At the vdW-DF-cx level, monoclinic C3GeSi4Sn2 in Cm (remark: doubtful: it includes the strain energy of another functional's geometry) shows a formation energy of 0.29 eV per atom.
According to PET-OMAD-S (machine-learned potential), tetragonal TaTi in P4/mmm has a formation energy of 0.05 eV per atom.
At the PBEsol level, the (100) surface of KCuO2 in Cmcm (4.5 Å film) shows an electron affinity of 2.38 eV.
At the r2SCAN level, a neutral Al vacancy in Hf2IrAl3 in P63/mmc (36-atom cell) shows a density of states within about 0.4 eV of the Fermi level of 0.740 states/eV per atom.